Compound; Space group; System; Method; Remark; Result
Hg₇Cd₁₆IrSe₁₆S₈; P1; -; r2SCAN+rVV10; -; "elastic shear modulus 14 GPa; elastic modulus (E) 39 GPa"
MgZn4S5; I-4; -; a fit to the RPA's screening (on r2SCAN's bands); -; screening wave vector 1.26 Å⁻¹
(311) DyPdCu₄ surface; F4̄3m; -; DFT-r2SCAN; -; surface formation energy 1.58 J/m^2
Sr₂Bi₂Te₅; P3̄m1; -; r2SCAN+rVV10; -; cell volume per atom 36.0 Å^3/atom
Pb3WO6; P21/c; -; HSE06+D3; -; total magnetic moment per atom 0.00 Bohr magnetons per atom
Y2Zr2N3; R-3m; (10-17) surface; DFT-r2SCAN; on (10−17), next to Zr; adsorption energy ΔE_ads of H₂ dissociated into neighboring fragments, calculated with r2SCAN -2.74 eV
(001) HfMoAl surface; Amm2; -; DFT-r2SCAN; -; surface formation energy 2.26 J/m^2
La5C2I9; P-1; -; r2SCAN+rVV10; -; total magnetic moment per atom 0.00 Bohr magnetons per atom